DFT results

When NbFeO₄ (space group Pnc2, #30) is calculated with r2SCAN+U, the average QTAIM charge of Fe is 1.98 e, the average QTAIM charge of Nb is 2.88 e and the average QTAIM charge of O is -1.21 e.
We ran r2SCAN on PrCuSi (space group P63/mmc) and found that its average QTAIM charge of Pr is 1.58 e, its average QTAIM charge of Cu is -0.55 e and its average QTAIM charge of Si is -1.03 e.
We ran r2SCAN on Al₁₂Ta (space group Im3̄, #204) and found that its average QTAIM charge of Ta is -2.10 e and its average QTAIM charge of Al is 0.18 e.
When Ca6InN5 (space group P63/mcm) is calculated with r2SCAN, the average QTAIM charge of Ca is 1.42 e, the average QTAIM charge of In is 1.00 e and the average QTAIM charge of N is -1.91 e.
When In₄Ir₄Gd₁₆O (space group F4̄3m, #216) is calculated with r2SCAN, the average QTAIM charge of Gd is 1.06 e, the average QTAIM charge of Ir is -2.50 e, the average QTAIM charge of In is -1.38 e and the average QTAIM charge of O is -1.49 e.
We ran r2SCAN+rVV10 on RbLaHgSe3 (space group Cmcm) and found that its average QTAIM charge of Rb is 0.82 e, its average QTAIM charge of La is 1.85 e, its average QTAIM charge of Hg is 0.22 e and its average QTAIM charge of Se is -0.96 e.
We ran r2SCAN on TiUO₅ (space group C2/c, #15) and found that its average QTAIM charge of U is 3.07 e, its average QTAIM charge of Ti is 2.38 e and its average QTAIM charge of O is -1.09 e.
When Pd₂CaSb (space group Pnma, #62) is calculated with r2SCAN, the average QTAIM charge of Ca is 1.43 e, the average QTAIM charge of Pd is -0.69 e and the average QTAIM charge of Sb is -0.05 e.